Simulation summary

Within DFT-PBE, ZrSi5N8 [R-3m] is found to have a harmonic average of the effective mass of holes over crystal directions of 0.634 m_e, a GH of 175.1 GPa, an aggregate Young's modulus Y (VRH) of 422.2 GPa, a second-order elastic constant C11 of 519.0 GPa and a second-order elastic constant C12 of 132.4 GPa.
cubic strontium titanium trioxide was studied in PW91 (remark: doubtful), where its harmonic average of the effective mass of holes over crystal directions equals 1.121 m_e.
Within PW91, SnSi4C5 [R3m] is found to have a harmonic average of the effective mass of holes over crystal directions of 0.595 m_e.
SnSi5 [Imm2] was studied in optB86b-vdW, where its harmonic average of the effective mass of holes over crystal directions equals 0.191 m_e.
ZnCdMgS3 [P3m1] was studied in DFT-r2SCAN, where its harmonic average of the effective mass of holes over crystal directions equals 0.515 m_e.
HfGeO4 [I-4m2] was studied in DFT-PBE, where its harmonic average of the effective mass of holes over crystal directions equals 3.761 m_e.
bismuth(III) oxyiodide [Pnma] was studied in r²SCAN+rVV10, where its harmonic average of the effective mass of holes over crystal directions equals 0.786 m_e.
Within r²SCAN+D3(BJ)-ATM, SnTiSr2O6 [Pmm2] (at 2.5 GPa) (remark: doubtful) is found to have a harmonic average of the effective mass of holes over crystal directions of 1.120 m_e.
Within DFT-r2SCAN, HfSnSc2O6 [R-3] (at 3 GPa) is found to have a harmonic average of the effective mass of holes over crystal directions of 1.592 m_e.
Within PW91, TiZrHf2O8 [Cmm2] (-3% uniaxial strain along [100]) is found to have a harmonic average of the effective mass of holes over crystal directions of 1.997 m_e.
Within GFN1-xTB (tight binding), SnSi5Ge6 [Pmm2] (remark: doubtful: the gap is so narrow that the bands may be inverted) is found to have a harmonic average of the effective mass of holes over crystal directions of 0.306 m_e.
Na2SiO3 [Cmc21] (+2.4% biaxial strain in the (010) plane, other dimensions held) was studied in revPBE (remark: doubtful), where its harmonic average of the effective mass of holes over crystal directions equals 3.424 m_e.
Within DFT-r2SCAN, Ca3SeTe2 [P-6m2] is found to have a harmonic average of the effective mass of holes over crystal directions of 0.473 m_e.
K2NaAsCl6 [Fm-3m] was studied in DFT-r2SCAN, where its harmonic average of the effective mass of holes over crystal directions equals 2.296 m_e.
Within DFT-PBE, Sn3GeSi2N8 [Pm] (+1% uniaxial strain along [001]) (remark: doubtful) is found to have a harmonic average of the effective mass of holes over crystal directions of 2.359 m_e.
CuInSn2P4 [I-4] was studied in DFT-PBE (remark: doubtful: the gap is so narrow that the bands may be inverted), where its harmonic average of the effective mass of holes over crystal directions equals 0.073 m_e.
ThTi2O6 [C2/m] (+2% uniaxial strain along [001]) was studied in DFT-r2SCAN, where its harmonic average of the effective mass of holes over crystal directions equals 1.385 m_e, its energy difference ΔE with respect to the unstrained lattice equals 3.628 meV per atom and its uniaxial stress (+ tensile, − compressive) equals 4.433 GPa.
Zn2MgS3 [Cc] was studied in DFT-PBEsol, where its harmonic average of the effective mass of holes over crystal directions equals 0.426 m_e.
SnK2GeCl6 [Pm] was studied in DFT (LDA) (remark: doubtful), where its harmonic average of the effective mass of holes over crystal directions equals 0.793 m_e.
yttrium monoaluminate [Imma] (-2.25% uniaxial strain along [100], other dimensions held) was studied in DFT-r2SCAN (remark: doubtful), where its harmonic average of the effective mass of holes over crystal directions equals 0.977 m_e.
Within DFT-PBEsol, B5Sb3As2 [Imm2] is found to have a harmonic average of the effective mass of holes over crystal directions of 0.231 m_e.
Within mBJ, Al3Ga2InN6 [Cm] is found to have a harmonic average of the effective mass of holes over crystal directions of 0.734 m_e.
Mg5S3Se2 [R3m] was studied in DFT-PBE, where its harmonic average of the effective mass of holes over crystal directions equals 0.756 m_e.
Mo4SSe7 [P3m1] (+1% biaxial strain in the (0001) plane) was studied in GFN1-xTB (tight binding) (remark: doubtful: it relaxed to a cell whose proportions differ from the given one's by over 8%), where its harmonic average of the effective mass of holes over crystal directions equals 1.380 m_e, its energy difference ΔE with respect to the unstrained lattice equals 1.959 meV per atom and its mean in-plane stress σ∥ (positive = tensile) equals 1.538 GPa.